With PBEsol, we obtain for InAt (space group Fm$\bar{3}$m, cubic) a bulk modulus K of 18 GPa.
Calculations on Ba$_2$Pt$_2$Pd$_2$P$_3$ (space group I$\bar{4}$m2, tetragonal) with PBEsol yield a bulk modulus K of 115 GPa.
With SevenNet-0 (machine-learned potential), we obtain for MnAu5Ag2 (space group I4/mmm) a bulk modulus K of 108 GPa.
With PET-OMat-S (machine-learned potential), we obtain for Y$_2$FeCo$_3$ (space group R$\bar{3}$m, rhombohedral) a bulk modulus K of 100 GPa.